DFT results

Formula	Symmetry	Functional	DOS within ~0.2 eV of E_F [states/eV per atom]	avg. Fermi velocity v_F [10⁵ m/s]
ordered Zr0.5Hf0.5C	R-3m	LDA	0.151	5.749